Simulation summary

At the PBE level, InGaTe2 (R-3m) shows an electronic density of states near the Fermi level (within about 0.4 eV) of 0.409 states/eV per atom.